Simulation summary

Within HSE06, HfV2O6 [C2/m] is found to have a calculated lowest direct bandgap of 2.81 eV.